DFT (PBEsol) gives diffusion of the pair of substitutional Ti and a vacancy on Al sites along the (211) twin boundary in θ-CuAl2 (remark: not checked against measurements) an energy of the defect at the boundary minus that of the same defect in bulk CuAl2 of -0.30 eV.